Simulation summary

Within HSE06, a platinum-on-silver substitution in Mg₄PdAg₂ [R3̄m] (substituted fraction x = 1/8) is found to have a substitution energy E_sub of -1.75 eV.
A (10-10) film of PdAuSb2 (about 15 Å thick, with Sn for the outermost Sb) was studied in optB86b-vdW, where its vacuum work function equals 4.39 eV.
Within HSE06, the (0 0 1) Hf₆MnZn₅ surface [Immm] (t_film = 6.8 Å) is found to have a calculated band gap of 0.00 eV.
A neutral aluminum vacancy defect (site 1 of 8) in TiW₂MoAl₁₂ [Pmm2] (simulation box of 32 atoms) was studied in r2SCAN+SOC, where its electronic DOS in a window of about ±0.4 eV centered on the Fermi energy equals 0.190 states/eV per atom.
Within r²SCAN, a neutral strontium vacancy defect in Sr₂GeO₄ [I4/mmm] (simulation box of 35 atoms) is found to have a net spin magnetisation per cell of 2 μB and a highest spin moment of any atom of 0.189 μB.
PtZn [Pmmn] was studied in LDA, where its electronic DOS in a window of about ±0.4 eV centered on the Fermi energy equals 0.325 states/eV per atom.
Within HSE06, a phosphorus-on-sulfur substitution (site 5 of 6) in Zn₇S₆Te [P1] (substituted fraction x = 1/12) (remark: doubtful) is found to have a calculated largest spacing between adjacent energy levels near the Fermi level of 2.141 eV.
Within r2SCAN+D3(BJ), an aluminum-on-zinc substitution in Rb₂ZnGeSe₄ [I4̄2m] (substituted fraction x = 1/4) is found to have a substitution energy E_sub of 0.24 eV.